First-principles data

rearranged form of amorphous HfO2 with F, recoil ejection of F from the surface, kick along the outward normal to the F atom, which has 2 F-Hf bonds to the surface and lies 1.66 Å below the highest atom, 1.19 nm² cell at 0 K by r²SCAN (remark: not checked against measurements; a learned potential made the glass) => frozen-atom removal energy (to take neutral F far away with every atom frozen) 7.53 eV
(110) surface of copper, initially bare, with 11.2 chlorine atoms added per square nanometer, recoil ejection of Cu from the surface, Cu pushed directly away from the surface along its normal, 3 Cu-Cu and 3 Cu-Cl bonds holding it, 0.84 Å beneath the uppermost atom, 0.72 nm² cell at 0 K by PBEsol on r2SCAN geometries (remark: the same calculation in r2SCAN missed its lab check on differences between elements' cohesive energies) => frozen-atom removal energy (to take neutral Cu far away with every atom frozen) 5.24 eV
HF-modified H-Si(111) (originally one H on each top Si, 1.7 HF/nm² added), recoil ejection of F from the surface, 1.15 nm² slab at 0 K, F launched along the outward normal from 0.10 Å below the top atom, 1 bond to substrate Si by r2SCAN+rVV10 on r2SCAN geometries (remark: the same calculation in r2SCAN missed its lab check on differences between elements' cohesive energies) => frozen-atom removal energy (to take neutral F far away with every atom frozen) 6.61 eV
(100) surface of aluminum, initially bare, with 12.6 chlorine atoms added per square nanometer, recoil ejection of AlCl from the surface, kick along the outward normal to the group fragment of 1 Al and 1 Cl as a whole with ligands that it shared with its neighbours, which has 4 Al-Al and 1 Cl-Al bonds to the surface and whose Al lies 3.74 Å below the highest atom, 1.27 nm² cell at 0 K by RPBE on r2SCAN geometries (remark: the same calculation in r2SCAN missed its lab check on differences between elements' cohesive energies) => frozen-atom removal energy (to take neutral fragment of 1 Al and 1 Cl far away with every atom frozen) 2.66 eV